Calculated properties

Within Stillinger-Weber (force field), Hg2Zn2S3Se (P3m1) (+1.2% biaxial strain in the (11-20) plane) is found to have a strain energy per atom of 2.384 meV/atom and an avg. in-plane stress (+ = tension) of 1.355 GPa.
AuLiGa (F-43m) was studied in DFT-LDA, where its density of electronic states g(E) within roughly 0.2 eV on either side of the Fermi level equals 0.415 states/eV per atom, its average band velocity magnitude at E_F equals 9.024 10⁵ m/s, its elastic tensor component C11 equals 78.68 GPa, its elastic tensor component C12 equals 72.97 GPa and its elastic tensor component C44 equals 0.10 GPa.
ordered InSb0.25As0.75 (P-43m) was studied in HSE06 hybrid DFT, where its computed E_g^dir equals 0.401 eV.
Within MACE-MPA-0 (machine-learned potential), ZrVMoSi6 (P2) (remark: without LO-TO splitting) is found to have a highest Γ-point phonon frequency of 395 cm^-1.